DFT results

Task: estimate the r2SCAN meta-GGA result for BeTa (space group Cmcm).
Answer: interband contribution to ε2 at 0.5 eV 58, interband contribution to ε2 at 0.75 eV 43, interband contribution to ε2 at 1 eV 34, interband contribution to ε2 at 1.25 eV 21, interband contribution to ε2 at 1.5 eV 12 and interband contribution to ε2 at 2 eV 8.6